DFT results

Crystal  System  Functional  Result
the product complex of the gas-phase protolysis Ti(N(CH3)2)2Cl2 + HCl → Ti(N(CH3)2)Cl3 + HN(CH3)2  singlet  ωB97X-D3(BJ)  molar entropy at 298 K and 1 bar referenced to the isolated reactants -167.3 J/(mol K); Hirshfeld group charge Q of the atoms originating from the first reactant 0.07 e
pre-reactive complex of the abstraction IrH(CO)4 + Cl → Ir(CO)4 + HCl in the gas phase  spin doublet  ωB97X-D3(BJ)  molar entropy at 298 K and 1 bar referenced to the isolated reactants -101.3 J/(mol K); Ir–Cl distance for the extra bond between the two reactants 2.47 Å; bond order (Mayer) of the additional Ir···Cl bonding interaction between the reactants 0.62; Hirshfeld group charge Q of the atoms originating from the first reactant 0.37 e; net spin population on the first reactant fragment 0.88
the reactant complex of the gas-phase abstraction Al(N(CH3)2)3 + H → Al(CH3NCH2)(N(CH3)2)2 + H2  doublet  ωB97X-D3(BJ)  molar entropy at 298 K and 1 bar referenced to the isolated reactants -94.2 J/(mol K); Al–H distance for the extra bond between the two reactants 1.60 Å; bond order (Mayer) of the additional Al···H bonding interaction between the reactants 0.97; Hirshfeld group charge Q of the atoms originating from the first reactant 0.19 e; net spin population on the first reactant fragment 1.00
the reactant complex of the gas-phase oxidative addition MoBr4 + H2O → MoH(OH)Br4  triplet  ωB97X-D3(BJ)  molar entropy at 298 K and 1 bar referenced to the isolated reactants -125.5 J/(mol K); Hirshfeld group charge Q of the atoms originating from the first reactant -0.16 e; net spin population on the first reactant fragment 1.97
the product complex of the gas-phase protolysis Ta(N(CH3)2)5 + CH3OH → Ta(N(CH3)2)4(CH3O) + HN(CH3)2  singlet  ωB97X-D3(BJ)  molar entropy at 298 K and 1 bar referenced to the isolated reactants -182.0 J/(mol K); Hirshfeld group charge Q of the atoms originating from the first reactant 0.09 e
reactant complex of the gas-phase protolysis MoCp2Cl2 + N2H4 → Mo(NH2NH)Cp2Cl + HCl  multiplicity: singlet  ωB97X-D3(BJ)  molar entropy at 298 K and 1 bar referenced to the isolated reactants -157.5 J/(mol K); Hirshfeld group charge Q of the atoms originating from the first reactant -0.01 e
pre-reaction complex of the gas-phase ligand exchange In(CH3)3 + SiCl(CH3)3 → In(CH3)2Cl + Si(CH3)4  multiplicity: singlet  ωB97X-D3(BJ)  molar entropy at 298 K and 1 bar referenced to the isolated reactants -164.2 J/(mol K); Hirshfeld group charge Q of the atoms originating from the first reactant -0.18 e
WOCl3F···HF precursor complex on the gas-phase protolysis pathway to WOCl2F2 + HCl  multiplicity: singlet  ωB97X-D3(BJ)  molar entropy at 298 K and 1 bar referenced to the isolated reactants -121.0 J/(mol K); Hirshfeld group charge Q of the atoms originating from the first reactant -0.11 e